Computed values

CsNi$_3$AuS$_2$ [R-3m, No. 166]
functional: DFT-r2SCAN
D$_{calc}$: 5.77 g/cm^3
E$_{coh}$: 3.93 eV per atom
total DOS at the Fermi energy: 0.462 per eV per atom

SrO$_2$ [I4/mmm, No. 139]
functional: DFT-r2SCAN
D$_{calc}$: 4.76 g/cm^3
E$_{coh}$: 4.58 eV per atom
experiment: density 4.78 g/cm³ (tetragonal, 298 K)

zinc-blende CaO
functional: DFT-r2SCAN
D$_{calc}$: 2.63 g/cm^3
E$_{coh}$: 5.43 eV per atom
experiment: CaO (Fm-3m): density 3.25 g/cm³ (298 K), cohesive energy 258 kcal/mol (298 K)

Sr$_3$Zn$_2$In$_4$P$_6$ [R-3m, No. 166]
functional: DFT-r2SCAN
D$_{calc}$: 4.71 g/cm^3
formation energy ΔE$_{cp}$ relative to the most competing phases: 2 meV/atom

NbRhB [Pnma, No. 62]
functional: DFT-r2SCAN
D$_{calc}$: 9.30 g/cm^3
formation energy ΔE$_{cp}$ relative to the most competing phases: 107 meV/atom
E$_{coh}$: 6.63 eV per atom
total DOS at the Fermi energy: 0.63 per eV per atom

LiAgTe$_2$ [Pnma, No. 62]
functional: r2SCAN+rVV10
D$_{calc}$: 5.95 g/cm^3
formation energy ΔE$_{cp}$ relative to the most competing phases: 35 meV/atom
E$_{coh}$: 2.89 eV per atom

SrHI [P4/nmm, No. 129]
functional: DFT-r2SCAN
D$_{calc}$: 4.36 g/cm^3
formation energy ΔE$_{cp}$ relative to the most competing phases: -41 meV/atom
E$_{coh}$: 3.16 eV per atom
experiment: density 4.43 g/cm³ (PbClF type, 298 K)

CsLuO2 [P63/mmc]
functional: DFT-r2SCAN
D$_{calc}$: 8.00 g/cm^3
formation energy ΔE$_{cp}$ relative to the most competing phases: 5 meV/atom
E$_{coh}$: 5.54 eV per atom
experiment: CsLuO2 (phase not stated): density 7.8 g/cm³